DFT results

## B–Sc pair replacing two host Al atoms at the 180° domain wall lying in the (11-20) plane of wurtzite (P6_3mc) AlN, armchair-type inversion boundary, defect complex of charge 0 at fractional coordinates (0.333, 0.667, 0) and (-0.333, 0.333, -0.5) of the nonpolar parent phase, one per 107 Å² of wall, flat-wall motion imposed
HSE06 on r2SCAN+rVV10 geometries results
remark: not checked against measurements
highest overall climb for the wall to pass the defect (easier direction): 2.123 eV
highest overall climb for the wall to pass the defect (harder direction): 2.219 eV
barrier for the same area of wall without the defect: 2.017 eV

## Al in place of Hf paired with a vacancy of O at the 180° domain wall on (010) in polar orthorhombic (Pca21) HfO2, with the tetragonal pattern kept and the polar layers in register, charge +1, defect at (0, 0, 0) and (-0.25, -0.25, -0.25) of the non-polar parent's cell, 3-fold O site, one defect per 53 Å² of wall, wall moving with oxygen staying in its cation tetrahedron
PBEsol on r2SCAN+rVV10 geometries results
remark: not checked against measurements; the defect partly reverses its neighbours; the wall slides freely from some places; only estimated from the clean wall's barrier; uncorrected for its images' field, which can attract the wall
highest overall climb for the wall to pass the defect (easier direction): 1.118 eV
highest overall climb for the wall to pass the defect (harder direction): 1.798 eV

## O vacancy at the 180° domain boundary on the (010) plane in polar Pca2₁ HfO2, 3-coordinate O site, defect at (0.25, 0.75, 0.25) of the nonpolar prototype cell, charge state +2, one per 53 Å² of a wall that preserves the tetragonal pattern and polar-layer registry and moves with each O staying in its cation tetrahedron
HSE06 on r2SCAN+rVV10 geometries results
remark: not checked against measurements; the wall slides freely from some places; uncorrected for its images' field, which can attract the wall
highest overall climb for the wall to pass the defect (easier direction): 0.770 eV
highest overall climb for the wall to pass the defect (harder direction): 0.789 eV

## Sr dopant on the Hf site at the 180° (010) domain wall in orthorhombic Pca2_1 HfO2, wall without tetragonal-mode reversal or polar-layer shift, moving with O kept inside its cation tetrahedron, one q = -2 defect per 53 Å² of wall, located at (0, 0, 0) in the non-polar parent cell
LDA on r2SCAN+rVV10 geometries results
remark: not checked against measurements; the wall slides freely from some places; uncorrected for its images' field, which can attract the wall
highest overall climb for the wall to pass the defect (easier direction): 0.453 eV
highest overall climb for the wall to pass the defect (harder direction): 0.455 eV

## Y dopant on the Hf site at the 180° (110) domain wall in orthorhombic Pca2_1 Hf0.5Zr0.5O2, with the tetragonal pattern reversed and the polar layers in register, cations ordered in planes that alternate along c, charge -1, defect at (0, 0, 0) of the non-polar parent's cell, one defect per 74 Å² of wall, wall moving with oxygen crossing the cation plane
HSE06 on r2SCAN+rVV10 geometries results
remark: not checked against measurements; depends on the cell's width; uncorrected for its images' field, which can attract the wall
highest overall climb for the wall to pass the defect (easier direction): 0.365 eV
highest overall climb for the wall to pass the defect (harder direction): 0.408 eV

## Sc in place of Ga paired with a vacancy of N at the 180° domain wall on (21-30) in wurtzite GaN, an IDB* with a kink every 2½ cells, whose step moves those kinks, charge +1, defect at (0.333, 0.667, 0) and (-0.333, 0.333, 0) of the non-polar parent's cell, one defect per 87 Å² of wall
HSE06 on r2SCAN+rVV10 geometries results
remark: not checked against measurements; uncorrected for its images' field, which can attract the wall
highest overall climb for the wall to pass the defect (easier direction): 1.584 eV
highest overall climb for the wall to pass the defect (harder direction): 1.589 eV

## Si in place of Zr at the 180° domain wall on (100) in polar orthorhombic (Pca21) ZrO2, with the tetragonal pattern kept and the polar layers in register, charge 0, defect at (0, 0, 0) of the non-polar parent's cell, one defect per 51 Å² of wall, wall moving with oxygen staying in its cation tetrahedron
HSE06 on r2SCAN+rVV10 geometries results
remark: not checked against measurements; the defect partly reverses its neighbours; the wall slides freely from some places; the fixed cell favours places midway through a step; depends on the cell's width; a well on the path isn't counted; only estimated from the clean wall's barrier
highest overall climb for the wall to pass the defect (easier direction): 0.472 eV
highest overall climb for the wall to pass the defect (harder direction): 0.846 eV

## Mg–Hf pair replacing two host Al atoms at the 180° domain wall lying in the (11-20) plane of wurtzite (P6_3mc) AlN, armchair-type inversion boundary, defect complex of charge 0 at fractional coordinates (0.333, 0.667, 0) and (-0.667, -0.333, 0) of the nonpolar parent phase, one per 107 Å² of wall, flat-wall motion imposed
HSE06 on r2SCAN+rVV10 geometries results
remark: not checked against measurements
highest overall climb for the wall to pass the defect (easier direction): 2.102 eV
highest overall climb for the wall to pass the defect (harder direction): 2.102 eV
barrier for the same area of wall without the defect: 2.017 eV

## paired Y_Hf and V_O at the 180° DW on (100) in o-HfO2 (Pca2_1), wall without tetragonal-mode reversal or polar-layer shift, moving with O kept inside its metal tetrahedron, one q = +1 complex per 51 Å² of wall, located at (0.5, 0, 0.5) and (0.25, -0.25, 0.75) in the non-polar parent cell, 3-fold O site
PBEsol on r2SCAN+rVV10 geometries results
remark: not checked against measurements; the wall slides freely from some places; the fixed cell favours places midway through a step; depends on the cell's width; a well on the path isn't counted; uncorrected for its images' field, which can attract the wall
highest overall climb for the wall to pass the defect (easier direction): 0.805 eV
highest overall climb for the wall to pass the defect (harder direction): 0.945 eV

## Sc_Al + V_N complex at the (21-30)-plane 180° domain wall in wurtzite AlN, IDB* with kinks 2.5 u.c. apart, migration step = shift of the existing kinks, q = +1, r1 = (0.333, 0.667, 0), r2 = (-0.333, 0.333, 0) (fractional, nonpolar parent cell), A_wall = 82 Å² per defect
r2SCAN on r2SCAN+rVV10 geometries results
remark: not checked against measurements; uncorrected for its images' field, which can attract the wall
highest overall climb for the wall to pass the defect (easier direction): 1.390 eV
highest overall climb for the wall to pass the defect (harder direction): 1.404 eV

## proton bound to O at the head-to-tail 90° domain wall on (101) in tetragonal PbTiO3, q = +1, defect at (x, y, z) = (0.5, 0, 0.5) in the nonpolar parent cell, 1 defect/89 Å² of DW
PBEsol on r2SCAN+rVV10 geometries results
remark: not checked against measurements; the periodic cell distorts the wall's potential step; uncorrected for its images' field, which can attract the wall; a lower bound
highest overall climb for the wall to pass the defect (easier direction): 0.156 eV
highest overall climb for the wall to pass the defect (harder direction): 0.159 eV

## Mg–Hf pair replacing two host Ga atoms at the 180° domain wall lying in the (10-10) plane of wurtzite (P6_3mc) GaN, zigzag inversion domain boundary (IDB*), charge state q = 0, defect at fractional coordinates (0.333, 0.667, 0) and (-0.333, 0.333, -0.5) of the non-polar parent cell, one defect per 99 Å² of wall, planar wall motion
r2SCAN+rVV10 results
remark: not checked against measurements
highest overall climb for the wall to pass the defect (easier direction): 3.545 eV
highest overall climb for the wall to pass the defect (harder direction): 3.582 eV
barrier for the same area of wall without the defect: 3.439 eV

## La_Hf defect at the head-to-tail 90° (011) domain wall in Pca21 Hf0.5Zr0.5O2, a twin that exchanges b and c, by the operation (a,c,b), cations ordered in planes that alternate along a, charge -1, defect at (0, 0, 0) of the non-polar parent's cell, one defect per 75 Å² of wall, wall moving with oxygen staying in its cation tetrahedron
r2SCAN on r2SCAN+rVV10 geometries results
remark: not checked against measurements; the periodic cell distorts the wall's potential step; the wall slides freely from some places; uncorrected for its images' field, which can attract the wall
highest overall climb for the wall to pass the defect (easier direction): 0.266 eV
highest overall climb for the wall to pass the defect (harder direction): 0.435 eV

## N dopant on the O site at the 180° (010) domain wall in orthorhombic Pca2_1 Hf0.5Zr0.5O2, DW with no tetragonal-mode reversal or polar-layer shift, alternating (001) cation planes, charge state -1, 3-coordinate O site at (0.25, 0.75, 0.25) of the nonpolar parent, 53 Å² of DW per defect, DW migration with O kept inside its cation tetrahedron
PBEsol on r2SCAN+rVV10 geometries results
remark: not checked against measurements; the wall slides freely from some places; uncorrected for its images' field, which can attract the wall
highest overall climb for the wall to pass the defect (easier direction): 0.400 eV
highest overall climb for the wall to pass the defect (harder direction): 0.423 eV

## O vacancy at the 180° domain boundary on the (100) plane in polar Pca2₁ Hf0.5Zr0.5O2, DW with no tetragonal-mode reversal or polar-layer shift, alternating (001) cation planes, charge state +2, 3-coordinate O site at (0.25, 0.75, 0.25) of the nonpolar parent, 51 Å² of DW per defect, DW migration with O kept inside its cation tetrahedron
r2SCAN on r2SCAN+rVV10 geometries results
remark: not checked against measurements; the defect changes its form as the wall passes; a layer can be half reversed, so the wall's places are only nominal; the periodic cell distorts the wall's potential step; the wall slides freely from some places; the fixed cell favours places midway through a step; depends on the cell's width; a well on the path isn't counted; uncorrected for its images' field, which can attract the wall
highest overall climb for the wall to pass the defect (easier direction): 1.042 eV
highest overall climb for the wall to pass the defect (harder direction): 1.109 eV

## N dopant on the O site at the 180° (010) domain wall in orthorhombic Pca2_1 HfO2, with the tetragonal pattern kept and the polar layers in register, at -1% biaxial strain across the polar axis, charge -1, defect at (0.25, 0.75, 0.25) of the non-polar parent's cell, 3-fold O site, one defect per 53 Å² of wall, wall moving with oxygen staying in its cation tetrahedron
r2SCAN on r2SCAN+rVV10 geometries results
remark: not checked against measurements; the wall slides freely from some places; uncorrected for its images' field, which can attract the wall
highest overall climb for the wall to pass the defect (easier direction): 0.444 eV
highest overall climb for the wall to pass the defect (harder direction): 0.445 eV

## a vacancy of Al paired with O in place of N at the 180° domain wall on (10-10) in wurtzite AlN, the zigzag inversion boundary IDB*, charge -2, defect at (0.333, 0.667, 0) and (-0.333, 0.333, 0) of the non-polar parent's cell, one defect per 93 Å² of wall, wall moving held flat
HSE06 on r2SCAN+rVV10 geometries results
remark: not checked against measurements; uncorrected for its images' field, which can attract the wall
highest overall climb for the wall to pass the defect (easier direction): 3.721 eV
highest overall climb for the wall to pass the defect (harder direction): 3.932 eV

## H in place of O at the 180° domain wall on (100) in polar orthorhombic (Pca21) HfO2, with the tetragonal pattern reversed and the polar layers in register, charge +1, defect at (0.25, 0.75, 0.25) of the non-polar parent's cell, 3-fold O site, one defect per 51 Å² of wall, wall moving with oxygen crossing the cation plane
r2SCAN+rVV10 results
remark: not checked against measurements; the wall slides freely from some places; uncorrected for its images' field, which can attract the wall
highest overall climb for the wall to pass the defect (easier direction): 0.522 eV
highest overall climb for the wall to pass the defect (harder direction): 0.532 eV

## La in place of Hf paired with a vacancy of O at the 180° domain wall on (100) in polar orthorhombic (Pca21) HfO2, with the tetragonal pattern kept and the polar layers in register, charge +1, defect at (0, 0, 0) and (0.25, -0.25, -0.25) of the non-polar parent's cell, 3-fold O site, one defect per 51 Å² of wall, wall moving with oxygen staying in its cation tetrahedron
LDA on r2SCAN+rVV10 geometries results
remark: not checked against measurements; the wall slides freely from some places; the fixed cell favours places midway through a step; depends on the cell's width; uncorrected for its images' field, which can attract the wall
highest overall climb for the wall to pass the defect (easier direction): 0.539 eV
highest overall climb for the wall to pass the defect (harder direction): 1.404 eV

## La dopant on the Zr site at the 180° (100) domain wall in orthorhombic Pca2_1 ZrO2, wall without tetragonal-mode reversal or polar-layer shift, moving with O kept inside its cation tetrahedron, one q = -1 defect per 51 Å² of wall, located at (0, 0, 0) in the non-polar parent cell
LDA on r2SCAN+rVV10 geometries results
remark: not checked against measurements; the wall slides freely from some places; the fixed cell favours places midway through a step; depends on the cell's width; uncorrected for its images' field, which can attract the wall
highest overall climb for the wall to pass the defect (easier direction): 0.323 eV
highest overall climb for the wall to pass the defect (harder direction): 0.329 eV

## paired Sc_Ga and O_N substituents at the 180° DW on (21-30) in wz-GaN, IDB* with kinks 2.5 u.c. apart, migration step = shift of the existing kinks, q = +1, r1 = (0.333, 0.667, 0), r2 = (-0.333, 0.333, 0) (fractional, nonpolar parent cell), A_wall = 87 Å² per defect
HSE06 on r2SCAN+rVV10 geometries results
remark: not checked against measurements; uncorrected for its images' field, which can attract the wall
highest overall climb for the wall to pass the defect (easier direction): 1.422 eV
highest overall climb for the wall to pass the defect (harder direction): 1.450 eV

## Sn substituting for Ti at the head-to-tail 90° (101) domain wall in tetragonal PbTiO3, q = 0, defect at (x, y, z) = (0.5, 0.5, 0.5) in the nonpolar parent cell, 1 defect/89 Å² of DW
r2SCAN+rVV10 results
remark: not checked against measurements; a lower bound
highest overall climb for the wall to pass the defect (easier direction): 0.195 eV
highest overall climb for the wall to pass the defect (harder direction): 0.195 eV
barrier for the same area of wall without the defect: 0.043 eV

## Si dopant on the Hf site at the 180° (110) domain wall in orthorhombic Pca2_1 HfO2, with the tetragonal pattern reversed and the polar layers in register, charge 0, defect at (0, 0, 0) of the non-polar parent's cell, one defect per 73 Å² of wall, wall moving with oxygen crossing the cation plane
LDA on r2SCAN+rVV10 geometries results
remark: not checked against measurements; depends on the cell's width
highest overall climb for the wall to pass the defect (easier direction): 0.734 eV
highest overall climb for the wall to pass the defect (harder direction): 0.879 eV
barrier for the same area of wall without the defect: 0.271 eV

## paired Sr_Hf and V_O at the 180° DW on (010) in o-Hf0.5Zr0.5O2 (Pca2_1), tetragonal distortion pattern retained, polar layers in registry, alternating cation planes along [001], q = 0, defect pair at fractional coordinates (0, 0, 0) and (0.25, -0.25, 0.25) of the nonpolar parent, 3-coordinate O site, 53 Å² of wall per pair, wall migration without oxygen leaving its cation tetrahedron
LDA on r2SCAN+rVV10 geometries results
remark: not checked against measurements; the defect partly reverses its neighbours; the defect changes its form as the wall passes; a layer can be half reversed, so the wall's places are only nominal; the wall slides freely from some places; a lower form on the path isn't counted; a well on the path isn't counted; an upper bound
highest overall climb for the wall to pass the defect (easier direction): 0.544 eV
highest overall climb for the wall to pass the defect (harder direction): 1.715 eV

## vacancy of O at the head-to-tail 90° domain wall on (101) in tetragonal PbTiO3, q = +2, defect at (x, y, z) = (0, 0.5, 0.5) in the nonpolar parent cell, 1 defect/89 Å² of DW
PBEsol on r2SCAN+rVV10 geometries results
remark: not checked against measurements; the periodic cell distorts the wall's potential step; uncorrected for its images' field, which can attract the wall; a lower bound
highest overall climb for the wall to pass the defect (easier direction): 0.098 eV
highest overall climb for the wall to pass the defect (harder direction): 0.359 eV